Within DD-r2SCANH with spin-orbit coupling, CsAsO3 (C2221) is found to have an excess of the smallest direct bandgap over the fundamental bandgap at the DD-r2SCANH level of 0.21 eV.
Within DD-r2SCANH with spin-orbit coupling, BaAu2P4 (Fddd) is found to have an excess of the smallest direct bandgap over the fundamental bandgap at the DD-r2SCANH level of 0.39 eV.
Within DD-r2SCANH with spin-orbit coupling, double perovskite Ba2YSbO6 (Fm-3m) is found to have an excess of the smallest direct bandgap over the fundamental bandgap at the DD-r2SCANH level of 0.00 eV.
Within DD-r2SCANH with spin-orbit coupling, Li2AuF5 (C2/c) is found to have an excess of the smallest direct bandgap over the fundamental bandgap at the DD-r2SCANH level of 0.00 eV.
Within DD-r2SCANH, elpasolite K2NaScF6 (Fm-3m) is found to have an excess of the smallest direct bandgap over the fundamental bandgap at the DD-r2SCANH level of 0.00 eV.
Li3RhH4 (Cmcm) was studied in DD-r2SCANH with spin-orbit coupling, where its excess of the smallest direct bandgap over the fundamental bandgap at the DD-r2SCANH level equals 0.13 eV.
Within DD-r2SCANH, NaAlO2 (Fd-3m) is found to have an excess of the smallest direct bandgap over the fundamental bandgap at the DD-r2SCANH level of 0.00 eV.
Cs2TlSbCl6 (Fm-3m) was studied in DD-r2SCANH with spin-orbit coupling, where its excess of the smallest direct bandgap over the fundamental bandgap at the DD-r2SCANH level equals 0.00 eV.
LiGaSi2O6 (P21/c) was studied in DD-r2SCANH with spin-orbit coupling, where its excess of the smallest direct bandgap over the fundamental bandgap at the DD-r2SCANH level equals 0.00 eV.
RbGaS2 (C2/c) was studied in DD-r2SCANH with spin-orbit coupling, where its excess of the smallest direct bandgap over the fundamental bandgap at the DD-r2SCANH level equals 0.05 eV.
Cs2NiSb2 (Cmcm) was studied in DD-r2SCANH with spin-orbit coupling, where its excess of the smallest direct bandgap over the fundamental bandgap at the DD-r2SCANH level equals 0.06 eV.
Mg2In2Se5 (P-3m1) was studied in DD-r2SCANH with spin-orbit coupling, where its excess of the smallest direct bandgap over the fundamental bandgap at the DD-r2SCANH level equals 0.00 eV.
Cs2TlBiF6 (Fm-3m) was studied in DD-r2SCANH with spin-orbit coupling, where its excess of the smallest direct bandgap over the fundamental bandgap at the DD-r2SCANH level equals 0.00 eV.
Within DD-r2SCANH with spin-orbit coupling, SrZnO2 (Pnma) is found to have an excess of the smallest direct bandgap over the fundamental bandgap at the DD-r2SCANH level of 0.00 eV.
Within DD-r2SCANH with spin-orbit coupling, Cs3AuO3 (C2/m) is found to have an excess of the smallest direct bandgap over the fundamental bandgap at the DD-r2SCANH level of 0.04 eV.
Within DD-r2SCANH, Na3AlF6 (Fm-3m) is found to have an excess of the smallest direct bandgap over the fundamental bandgap at the DD-r2SCANH level of 0.00 eV.
Cs2Mg(CO3)2 (R-3m) was studied in DD-r2SCANH with spin-orbit coupling, where its excess of the smallest direct bandgap over the fundamental bandgap at the DD-r2SCANH level equals 0.00 eV.
Within DD-r2SCANH with spin-orbit coupling, LuCuO2 (R-3m) is found to have an excess of the smallest direct bandgap over the fundamental bandgap at the DD-r2SCANH level of 0.13 eV.
TlPaF6 (R-3m) was studied in DD-r2SCANH with spin-orbit coupling, where its excess of the smallest direct bandgap over the fundamental bandgap at the DD-r2SCANH level equals 0.02 eV.
Ba2CaUO6 (Fm-3m) was studied in DD-r2SCANH with spin-orbit coupling, where its excess of the smallest direct bandgap over the fundamental bandgap at the DD-r2SCANH level equals 0.01 eV.
ordered CdTe0.5Se0.5 (R3m) was studied in DD-r2SCANH with spin-orbit coupling, where its excess of the smallest direct bandgap over the fundamental bandgap at the DD-r2SCANH level equals 0.00 eV.
Within DD-r2SCANH with spin-orbit coupling, In2TeO6 (P321) is found to have an excess of the smallest direct bandgap over the fundamental bandgap at the DD-r2SCANH level of 0.00 eV.
KBO2 (R-3c) was studied in DD-r2SCANH, where its excess of the smallest direct bandgap over the fundamental bandgap at the DD-r2SCANH level equals 0.00 eV.
Within DD-r2SCANH with spin-orbit coupling, Na2HfO3 (C2/m) is found to have an excess of the smallest direct bandgap over the fundamental bandgap at the DD-r2SCANH level of 0.00 eV.